DFT results

## Ag3BO3-II (space group R-3c)
r2SCAN results
formation energy: -1.02 eV/atom

## LuZn3 (space group Cmcm, orthorhombic)
r2SCAN results
formation energy: -0.32 eV/atom

## CsHSO4 (space group P1, triclinic)
r2SCAN results
formation energy: -1.67 eV/atom
measured: CsHSO4 (P21/c): formation enthalpy -282.9 kcal/mol, or -1.7525 eV/atom

## V2Mn4BeB2 (space group I4/mcm, tetragonal)
r2SCAN results
formation energy: -0.30 eV/atom

## U2TcC2 (space group I4/mmm, tetragonal)
r2SCAN results
formation energy: -0.25 eV/atom

## La2Co2I (space group P63/mmc, hexagonal)
r2SCAN results
formation energy: -0.61 eV/atom

## CaCu2Ga (space group P63/mmc)
r2SCAN results
formation energy: -0.30 eV/atom

## Zr2Cr3B14 (space group P-6m2, hexagonal)
r2SCAN results
formation energy: -0.41 eV/atom